DFT results

rev-vdW-DF2 gives a SnSSe (S-Sn-Se from the bottom) on ZrS2 bilayer with the top layer displaced halfway from the AbC AcB toward the AbC BaC stacking (sites lettered from the bottom, anions in capitals, strained to a common lattice) (remark: not checked against measurements; sensitive to the choice of valence shells) a total energy minus that of the AbC AcB-stacked structure of 19.80 meV per unit cell and an interlayer separation measured between the facing planes of atoms of 3.060 Å.